Calculations on NdSmBr3 (C2/m) with r2SCAN+rVV10 (remark: 4f levels left out) yield a calculated min. direct gap of 0.74 eV.